Computed values

ionizing electron collision that splits a free BH molecule to give H + B⁺ + 2e; B2GP-PLYP-D3(BJ)//ωB97X-D3(BJ) (remark: not checked against measurements); thermochemical threshold energy at 0 K 11.86 eV
the gas-phase dissociative electron attachment e⁻ + TiBr3 → TiBr2 + Br⁻; B2GP-PLYP-D3(BJ)//ωB97X-D3(BJ) (remark: not checked against measurements); thermochemical threshold energy at 0 K 0.58 eV
loss of H⁻ from AcOH on gas-phase electron attachment to leave neutral CH₂C(O)OH, parent molecule: acetic acid; B2GP-PLYP-D3(BJ)//ωB97X-D3(BJ) (remark: not checked against measurements); thermochemical threshold energy at 0 K 3.60 eV
gas-phase dissociative ionization e⁻ + AgCl(PMe3) → Ag(PMe3)⁺ + Cl + 2 e⁻; PBE0-D3(BJ)//ωB97X-D3(BJ) (remark: not checked against measurements); thermochemical threshold energy at 0 K 9.60 eV
gas-phase dissociative ionization e⁻ + SnH3Ph → SnH2Ph⁺ + H + 2 e⁻; r2SCAN-D4//ωB97X-D3(BJ) (remark: not checked against measurements); thermochemical threshold energy at 0 K 9.86 eV
dissociative electron attachment to gas-phase Mo(allyl) yielding allyl⁻ and Mo; CCSD(T)//ωB97X-D3(BJ) (remark: not checked against measurements); thermochemical threshold energy at 0 K 1.35 eV
the gas-phase dissociative electron attachment e⁻ + IrH2F2 → IrHF2 + H⁻; B2GP-PLYP-D3(BJ)//ωB97X-D3(BJ) (remark: not checked against measurements); thermochemical threshold energy at 0 K 2.00 eV
dissociative ionization of gas-phase SOF₂ by electron impact to give SF₂⁺ + O + 2e⁻; B2GP-PLYP-D3(BJ)//ωB97X-D3(BJ) (remark: not checked against measurements); thermochemical threshold energy at 0 K 15.40 eV
gas-phase OH⁺ formation via e⁻ + MoCl(OH) → MoCl + OH⁺ + 2e⁻; PBE0-D3(BJ)//ωB97X-D3(BJ) (remark: not checked against measurements); thermochemical threshold energy at 0 K 16.88 eV
ionizing electron collision that splits a free HfO molecule to give O + Hf⁺ + 2e; PBE0-D3(BJ)//ωB97X-D3(BJ) (remark: not checked against measurements; includes a large, rough spin-orbit shift; an atom's spin-orbit lowering may be too small); thermochemical threshold energy at 0 K 14.73 eV
Ru(CO) + H⁺ + 2e⁻ channel in the electron ionization of gas-phase RuH(CO); PBE0-D3(BJ)//ωB97X-D3(BJ) (remark: not checked against measurements); thermochemical threshold energy at 0 K 16.35 eV
gas-phase ion-pair formation e⁻ + ZnMe(tBu) → ZnMe⁻ + tBu⁺ + e⁻; PBE0-D3(BJ)//ωB97X-D3(BJ) (remark: not checked against measurements); thermochemical threshold energy at 0 K 8.36 eV
the gas-phase dissociative electron attachment e⁻ + Te(vinyl)2 → Te(vinyl)⁻ + C2H3; PBE0-D3(BJ)//ωB97X-D3(BJ) (remark: not checked against measurements); thermochemical threshold energy at 0 K 0.69 eV
YBr₂ + Br⁺ + 2e⁻ channel in the electron ionization of gas-phase YBr₃; r2SCAN-D4//ωB97X-D3(BJ) (remark: not checked against measurements); thermochemical threshold energy at 0 K 16.53 eV
the gas-phase dissociative ionization e⁻ + HfCl2(OH) → HfCl(OH) + Cl⁺ + 2 e⁻; PBE0-D3(BJ)//ωB97X-D3(BJ) (remark: not checked against measurements; the spin-orbit correction may lower a closed shell slightly too much); thermochemical threshold energy at 0 K 18.28 eV
gas-phase dissociative ionization e⁻ + GaMe2(NiPr2) → GaMe2 + NiPr2⁺ (rearranged) + 2 e⁻; ωB97M-V//ωB97X-D3(BJ) (remark: not checked against measurements); thermochemical threshold energy at 0 K 8.44 eV
gas-phase dissociative electron attachment e⁻ + MoO2MeCl → MoO2Cl⁻ + CH3; B2GP-PLYP-D3(BJ)//ωB97X-D3(BJ) (remark: not checked against measurements; a ground state's spin is unsure); thermochemical threshold energy at 0 K 0.76 eV
the gas-phase dissociative ionization e⁻ + WO2(OEt)2 → WO2(OEt) + OEt⁺ (rearranged) + 2 e⁻; r2SCAN-D4//ωB97X-D3(BJ) (remark: not checked against measurements); thermochemical threshold energy at 0 K 10.97 eV
gas-phase ion-pair formation e⁻ + GaF3(NHMe2) → GaF2(NHMe2)⁺ + F⁻ + e⁻; ωB97M-V//ωB97X-D3(BJ) (remark: not checked against measurements); thermochemical threshold energy at 0 K 9.13 eV
the gas-phase dissociative electron attachment e⁻ + Mg(NH2)2 → Mg(NH2)⁻ + NH2; CCSD(T)//ωB97X-D3(BJ) (remark: not checked against measurements); thermochemical threshold energy at 0 K 2.54 eV
the gas-phase dissociative electron attachment e⁻ + CoI2 → CoI⁻ + I; r2SCAN-D4//ωB97X-D3(BJ) (remark: not checked against measurements; a ground state's spin is unsure); thermochemical threshold energy at 0 K 1.41 eV
the gas-phase dissociative electron attachment e⁻ + HfCl3(OiPr) → HfCl3⁻ + OiPr; B2GP-PLYP-D3(BJ)//ωB97X-D3(BJ) (remark: not checked against measurements); thermochemical threshold energy at 0 K 4.28 eV
gas-phase dissociative electron attachment e⁻ + AlMe2(hfac) → AlMe2 + hfac⁻, hfac: hexafluoroacetylacetonato; ωB97M-V//ωB97X-D3(BJ) (remark: not checked against measurements); thermochemical threshold energy at 0 K 2.06 eV
the gas-phase ion-pair formation e⁻ + C2H5I → CH2ICH2⁺ (rearranged) + H⁻ + e⁻, parent molecule: iodoethane; CCSD(T)//ωB97X-D3(BJ) (remark: not checked against measurements); thermochemical threshold energy at 0 K 10.68 eV